| Crystal | Space group | Method | Remark | Formation energy [eV per atom] |
|---|---|---|---|---|
| hexagonal CaLiP | P6_3/mmc, #194 | PBEsol | - | -1.03 |
| monoclinic PtSe4W | C2/m, #12 | SCAN+rVV10 | doubtful: it includes the strain energy of another functional's geometry | -0.18 |
| rhombohedral Ca2NiO6Pt | R-3, #148 | HSE06 | doubtful: it includes the strain energy of another functional's geometry | -1.56 |
| Mg4Au3Pb | R-3m | r²SCAN+rVV10 | doubtful: it includes the strain energy of another functional's geometry | -0.43 |